DFT results

Task: estimate the LDA result for S1 Se3 Sn8 Te4 [R-3m, rhombohedral] (remark: doubtful: it includes the strain energy of another functional's geometry).
Answer: ΔHf -0.35 eV atom⁻¹

Q: What does r2SCAN+D3(BJ)-ATM give for Mg2PtSi [P63/mmc]?
A: The ΔHf is -0.67 eV atom⁻¹.

Task: estimate the WC result for Au1 Cu1 Ga2 Se4 [I-42m, tetragonal] (remark: doubtful: it includes the strain energy of another functional's geometry).
Answer: ΔHf -0.35 eV atom⁻¹

Q: What does PET-OMat-S (machine-learned potential) give for ordered ScAl0.5Ga0.5 [Fm-3m, cubic]?
A: The ΔHf is -0.50 eV atom⁻¹.

Task: estimate the SevenNet-0+D3(BJ) (machine-learned potential) result for Ga1 In1 Lu3 N5 [Imm2, orthorhombic].
Answer: ΔHf -1.25 eV atom⁻¹

Task: estimate the PBEsol+SOC result for ordered Cs2Se0.5S2.5 [Cm, monoclinic] (remark: doubtful: it includes the strain energy of another functional's geometry).
Answer: ΔHf -0.86 eV atom⁻¹

Task: estimate the PBEsol+D3(BJ) result for Cs2 S1 Se3 Sr1 Zn2 [Cm, monoclinic] (remark: doubtful: it includes the strain energy of another functional's geometry).
Answer: ΔHf -1.22 eV atom⁻¹

Q: What does LDA give for Cs1 Lu1 Te2 [R-3m, rhombohedral]?
A: The ΔHf is -1.34 eV atom⁻¹.

Task: estimate the PET-OMat-S (machine-learned potential) result for Al1 Au1 C2 V4 [P-6m2, hexagonal].
Answer: ΔHf -0.48 eV atom⁻¹

Q: What does r2SCAN+SOC give for In1 N6 Sc2 Y3 [P4/mmm, tetragonal]?
A: The ΔHf is -1.63 eV atom⁻¹.

Q: What does LDA give for Hg1 S1 Si1 [Pmn21, orthorhombic]?
A: The ΔHf is -0.15 eV atom⁻¹.

Q: What does PET-OMAD-S (machine-learned potential) give for CaCdAl4 [F-43m]?
A: The ΔHf is -0.08 eV atom⁻¹.